1. gas-phase dissociative ionization e⁻ + ZnPh2 → ZnPh + Ph⁺ + 2 e⁻: r2SCAN-D4//ωB97X-D3(BJ) (remark: not checked against measurements) thermodynamic threshold energy at 0 K 11.54 eV